Compound  Case  Method  Remark  Quadrupole coupling C_Q of ¹¹⁵In [MHz]
amorphous In-Ga oxide (In:Ga = 2:1)  In atom (bonded to 5 O and 1 H; to 6 O without the defect; 2.12 Å from the defect) at an O vacancy holding one H (charge +1; as H on metal; the missing O was bonded to 2 In and 2 Ga; nearest metals In at 1.9 Å, Ga at 2.0 Å, In at 2.1 Å, Ga at 2.9 Å and Ga at 3.6 Å)  HSE06 on r²SCAN geometries  such values missed their lab check, which had only other elements; a learned potential made the glass; includes a lasting rearrangement of the glass  293